{"formula": "Ca3Ir(CN)3", "sg": "P63/m", "xc": "DFT (r2SCAN)", "vibrational contribution to the free energy at 50 K [meV per atom]": 82, "vibrational contribution to the free energy at 100 K [meV per atom]": 79, "vibrational contribution to the free energy at 200 K [meV per atom]": 68, "vibrational contribution to the free energy at 298 K [meV per atom]": 48, "vibrational contribution to the free energy at 600 K [meV per atom]": -46, "vibrational contribution to the free energy at 1000 K [meV per atom]": -223}
{"formula": "BiGa2AlSe6", "sg": "C2/c", "xc": "r²SCAN+rVV10", "vibrational contribution to the free energy at 50 K [meV per atom]": 28, "vibrational contribution to the free energy at 100 K [meV per atom]": 22, "vibrational contribution to the free energy at 200 K [meV per atom]": -2, "vibrational contribution to the free energy at 298 K [meV per atom]": -37, "vibrational contribution to the free energy at 600 K [meV per atom]": -186, "vibrational contribution to the free energy at 1000 K [meV per atom]": -444}
{"formula": "Mg2MnTaO6", "sg": "P1", "xc": "r²SCAN+U", "vibrational contribution to the free energy at 50 K [meV per atom]": 71, "vibrational contribution to the free energy at 100 K [meV per atom]": 70, "vibrational contribution to the free energy at 200 K [meV per atom]": 63, "vibrational contribution to the free energy at 298 K [meV per atom]": 49, "vibrational contribution to the free energy at 600 K [meV per atom]": -28, "vibrational contribution to the free energy at 1000 K [meV per atom]": -185}
{"formula": "Sr3AlO4F", "sg": "I4/mcm", "xc": "DFT (r2SCAN)", "vibrational contribution to the free energy at 50 K [meV per atom]": 55, "vibrational contribution to the free energy at 100 K [meV per atom]": 53, "vibrational contribution to the free energy at 200 K [meV per atom]": 41, "vibrational contribution to the free energy at 298 K [meV per atom]": 19, "vibrational contribution to the free energy at 600 K [meV per atom]": -83, "vibrational contribution to the free energy at 1000 K [meV per atom]": -276}
{"formula": "Cs2BeCrS4", "sg": "Fddd", "xc": "r²SCAN+rVV10", "vibrational contribution to the free energy at 50 K [meV per atom]": 39, "vibrational contribution to the free energy at 100 K [meV per atom]": 33, "vibrational contribution to the free energy at 200 K [meV per atom]": 12, "vibrational contribution to the free energy at 298 K [meV per atom]": -19, "vibrational contribution to the free energy at 600 K [meV per atom]": -155, "vibrational contribution to the free energy at 1000 K [meV per atom]": -393}
{"formula": "Bi2SbSe3", "sg": "P-3m1", "xc": "r²SCAN+rVV10", "vibrational contribution to the free energy at 50 K [meV per atom]": 17, "vibrational contribution to the free energy at 100 K [meV per atom]": 9, "vibrational contribution to the free energy at 200 K [meV per atom]": -21, "vibrational contribution to the free energy at 298 K [meV per atom]": -63, "vibrational contribution to the free energy at 600 K [meV per atom]": -237, "vibrational contribution to the free energy at 1000 K [meV per atom]": -527}
{"formula": "KSnPS4", "sg": "P21/c", "xc": "DFT (r2SCAN)", "vibrational contribution to the free energy at 50 K [meV per atom]": 38, "vibrational contribution to the free energy at 100 K [meV per atom]": 33, "vibrational contribution to the free energy at 200 K [meV per atom]": 12, "vibrational contribution to the free energy at 298 K [meV per atom]": -19, "vibrational contribution to the free energy at 600 K [meV per atom]": -155, "vibrational contribution to the free energy at 1000 K [meV per atom]": -393}
{"formula": "BaPtSi", "sg": "P2_13", "xc": "DFT (r2SCAN)", "vibrational contribution to the free energy at 50 K [meV per atom]": 29, "vibrational contribution to the free energy at 100 K [meV per atom]": 23, "vibrational contribution to the free energy at 200 K [meV per atom]": 0.0, "vibrational contribution to the free energy at 298 K [meV per atom]": -34, "vibrational contribution to the free energy at 600 K [meV per atom]": -181, "vibrational contribution to the free energy at 1000 K [meV per atom]": -435}
{"formula": "MgZnSeS", "sg": "P3m1", "xc": "DFT (r2SCAN)", "vibrational contribution to the free energy at 50 K [meV per atom]": 37, "vibrational contribution to the free energy at 100 K [meV per atom]": 33, "vibrational contribution to the free energy at 200 K [meV per atom]": 16, "vibrational contribution to the free energy at 298 K [meV per atom]": -11, "vibrational contribution to the free energy at 600 K [meV per atom]": -136, "vibrational contribution to the free energy at 1000 K [meV per atom]": -361}
{"formula": "RbHoSe2", "sg": "R-3m", "xc": "r²SCAN+rVV10", "vibrational contribution to the free energy at 50 K [meV per atom]": 20, "vibrational contribution to the free energy at 100 K [meV per atom]": 14, "vibrational contribution to the free energy at 200 K [meV per atom]": -13, "vibrational contribution to the free energy at 298 K [meV per atom]": -51, "vibrational contribution to the free energy at 600 K [meV per atom]": -213, "vibrational contribution to the free energy at 1000 K [meV per atom]": -488}
{"formula": "LiUO3", "sg": "R3c", "xc": "r²SCAN+U", "vibrational contribution to the free energy at 50 K [meV per atom]": 58, "vibrational contribution to the free energy at 100 K [meV per atom]": 56, "vibrational contribution to the free energy at 200 K [meV per atom]": 45, "vibrational contribution to the free energy at 298 K [meV per atom]": 26, "vibrational contribution to the free energy at 600 K [meV per atom]": -70, "vibrational contribution to the free energy at 1000 K [meV per atom]": -254}
{"formula": "magnesium fluosilicate", "sg": "R-3", "xc": "DFT (r2SCAN)", "vibrational contribution to the free energy at 50 K [meV per atom]": 73, "vibrational contribution to the free energy at 100 K [meV per atom]": 71, "vibrational contribution to the free energy at 200 K [meV per atom]": 64, "vibrational contribution to the free energy at 298 K [meV per atom]": 49, "vibrational contribution to the free energy at 600 K [meV per atom]": -30, "vibrational contribution to the free energy at 1000 K [meV per atom]": -190}